DFT results

Compound	Symmetry	Case	Method	Remark	Result	experiment
In2S3	No. 8	freestanding sheet, 3 layers thick	mTASK	doubtful	mean electron mass 0.40 electron masses	-
AgGaTe2	No. 14	-	HSE	-	lattice constant a 8.394 Å; lattice constant b 8.427 Å; lattice constant c 7.573 Å; density 5.889 g/cm³; mean distance to the nearest neighbour 2.678 Å; β of the conventional cell 114.3 °	AgGaTe2 (chalcopyrite, I-42d): density 6.05 g/cm³ (X-ray)
CsO3Br	No. 160	(11-20) facet, thickness t = 16.1 Å	r2SCAN+D4	-	calculated band gap 4.62 eV	-
CaMgAgGa	No. 216	gold incorporated on the silver sublattice, 1 of 8 replaced	HSE	-	density of states within about 0.4 eV of the Fermi level 0.378 states/eV per atom	-
double perovskite MgLa2TiO6	-	yttrium incorporated on the lanthanum sublattice, 1 of 8 replaced	GGA-PBEsol	-	lattice constant a 5.495 Å; lattice constant b 5.585 Å; lattice constant c 9.533 Å; mean distance from the doped site to its 8 nearest neighbours 2.470 Å; change in volume per atom -0.679 %	-
NbVB	I4/mmm	(001) surface, 19.5 Å film	HSE	-	work function 3.39 eV	-
GaBNP	No. 12	freestanding sheet, 2 layers thick	r2SCAN+D3(BJ)	-	ionization potential 5.54 eV	-
YScNi2Zn	No. 44	(1 0 0) facet, thickness t = 10.3 Å	HSE	-	density of states within about 0.2 eV of the Fermi level 0.460 states/eV per atom	-
BiO2	No. 15	-	r²SCAN	-	energy of formation -1.10 eV per atom	-
Rh4Cu2B3	No. 38	-	r²SCAN	-	lattice constant a 2.783 Å; lattice constant b 2.820 Å; lattice constant c 25.15 Å	-
Ta2W3Mo2	No. 12	neutral vacancy on the tungsten sublattice (next to 2 Mo, 4 Ta and 2 W), 28-site supercell, all Δμ = 0 relative to the elemental phases	HSE	doubtful: it includes the strain energy of another functional's geometry	defect formation energy 4.09 eV	-
MoGe5N8	Pmma	close pair	TPSS	doubtful: the moment doesn't fit the electron count, so bands are partly filled on this k-mesh	net spin moment of the cell 1.333 μB; largest spin moment on one atom 0.535 μB	-